{"compound": "beta-Si3N4", "system": "Cr replacing Si, charge -2, spin 2, about Cs symmetry, nucleus: N with 2 Si at 1.65 to 1.66 Å and 1 Cr at 1.94 Å, 1.94 Å from the atom with the most spin", "method": "DD-PBE0 on HSE06 geometries", "isotropic ¹⁴N hyperfine coupling a [MHz]": -3.44, "axial ¹⁴N hyperfine coupling b (A∥ = a + 2b) [MHz]": 0.15, "net spin on the atom (in its Voronoi cell) [electrons]": 0.041}
{"compound": "wurtzite AlN", "system": "antisite Al on the N sublattice, charge +3, spin 1/2, about C1 symmetry, nucleus: N with 4 Al at 1.83 to 1.93 Å, 2.82 Å from the atom with the most spin", "method": "DD-PBE0 on HSE06 geometries", "remark": "this charge is never the stable one", "isotropic ¹⁴N hyperfine coupling a [MHz]": 16.6, "axial ¹⁴N hyperfine coupling b (A∥ = a + 2b) [MHz]": 2.62, "quadrupole coupling eQVzz/h of ¹⁴N [MHz]": -0.28, "net spin on the atom (in its Voronoi cell) [electrons]": 0.058}
{"compound": "sinoite (Si2N2O)", "system": "Fe replacing Si, charge -1, spin 5/2, about C1 symmetry, nucleus: N with 2 Si at 1.67 to 1.68 Å and 1 Fe at 1.90 Å, 1.9 Å from the atom with the most spin", "method": "PBEsol on HSE06 geometries", "isotropic ¹⁴N hyperfine coupling a [MHz]": 4.65, "axial ¹⁴N hyperfine coupling b (A∥ = a + 2b) [MHz]": 0.77, "quadrupole coupling eQVzz/h of ¹⁴N [MHz]": -1.13, "net spin on the atom (in its Voronoi cell) [electrons]": 0.199}
{"compound": "wurtzite GaN", "space_group": "P6_3mc", "system": "Ni interstitial defect, charge +2, spin 1, about C3v symmetry, nucleus: N with 4 Ga at 1.99 to 2.01 Å and 1 Ni at 2.32 Å, 2.32 Å from the atom with the most spin, mean of 3 alike", "method": "HSE06", "isotropic ¹⁴N hyperfine coupling a [MHz]": 8.84, "axial ¹⁴N hyperfine coupling b (A∥ = a + 2b) [MHz]": 2.10, "quadrupole coupling eQVzz/h of ¹⁴N [MHz]": -0.81, "field-gradient asymmetry η": 0.40, "net spin on the atom (in its Voronoi cell) [electrons]": 0.067, "net s spin on the atom (in its PAW sphere) [electrons]": 0.007}